Calculated properties

formula & theory & remark & bond dissociation energy (BDE) at 0 K [eV] \\
\hline
reaction Te(SiH$_3$)(g) → Te(g) + SiH$_3$(g) & r²SCAN-D4//ωB97X-D3(BJ) & not checked against measurements & 2.60 \\